First-principles data

rhombohedral Mg3Hg2S4Se (R3m, #160) / DFT (PBEsol) / calculated electronic band gap 0.21 eV
PbSe (Cmcm), sheet, 2 layers / HSE06@PBE / calculated direct band gap 1.568 eV; vs measured: bulk PbSe (rocksalt, Fm-3m): smallest direct gap 0.29 eV (300 K)
SnSi7C8 (Pm), neutral Li interstitial, 32-atom cell, from the pure elements / PET-OMat-S+D3(BJ) (machine-learned potential) / energy of formation 0.92 eV
trigonal Ga2YN3 (P3m1, #156), Zn substituting for Ga (Zn_Ga) (site 2 of 2), substituted fraction x = 1/8 / WC / total spin magnetic moment of the cell 0.984 Bohr magnetons / maximum spin magnetic moment on a single atom 0.195 Bohr magnetons
trigonal AlInPAs (P3m1, #156), (11-20) surface, t_film = 10.3 Å / revPBE (remark: doubtful: it includes the strain energy of another functional's geometry) / surface energy γ 0.42 J m-2
trigonal Ga2InAs2Sb (P3m1, #156), (11-20) surface, t_film = 6.3 Å / DFT (PBEsol) / conduction band minimum below the vacuum level 4.70 eV
orthorhombic VTi3CN (Imm2, #44) / PET-OMAD-S (machine-learned potential) / atomic volume 12.2 A^3/atom
HfTaSe4 (C2/m), sheet, 1 layer / optB88-vdW / calculated electronic band gap 0.00 eV
rhombohedral Ti4CN3 (R-3m, #166), neutral C vacancy (V_C), simulation box of 32 atoms / DFT (PBE) / mean radial shift ⟨Δr⟩ of the defect's first neighbours (negative if inward) 0.083 Å / greatest distance moved by any host atom 0.084 Å
monoclinic BaSeS3 (P21/m, #11), (001) surface, t_film = 6.8 Å / PBE0@PBE / ionization potential (IP) 5.96 eV
monoclinic NbTaAsP (Pc, #7) / DFT (r2SCAN) / minimum nearest-neighbour distance 2.546 Å
rhombohedral AlBi2ScO6 (R3, #146), Ge substituting for Bi (Ge_Bi) (site 1 of 2), substituted fraction x = 1/6 / DFT (PBEsol) / total spin magnetic moment of the cell 1 Bohr magnetons / maximum spin magnetic moment on a single atom 0.174 Bohr magnetons
orthorhombic GeSiO4 (Cmmm, #65), (010) surface, t_film = 12.3 Å / HSE06@PBE / calculated direct band gap 4.269 eV
orthorhombic LiNaH4O2Cl2 (Cmcm, #63) / DFT (r2SCAN) (remark: doubtful) / directionally averaged hole effective mass (harmonic mean) 2.087 m0
delta-WN (P-6m2, #187) / DFT (PBE) / D(E) averaged from about 0.2 eV below to about 0.2 eV above EF 0.476 states/eV per atom / average Fermi velocity 7.440 10⁵ m/s
orthorhombic In2Sr4PN (Amm2, #38), (010) surface, t_film = 5.9 Å / r²SCAN+SOC (remark: doubtful: it includes the strain energy of another functional's geometry) / surface energy γ 0.73 J m-2